{"compound": "polar orthorhombic (Pca21) Hf0.5Zr0.5O2 with Ca on 6.25% of the cation sites and compensating vacancies on 3.12% of the O sites", "system": "(111) film at 0% biaxial strain, one quasi-random Hf15Zr15Ca2O62 cell", "method": "r2SCAN+rVV10", "mean Born charge of calcium [e]": 2.54, "mean Born charge of hafnium [e]": 5.18, "mean Born charge of zirconium [e]": 5.27, "mean Born charge of oxygen [e]": -2.61}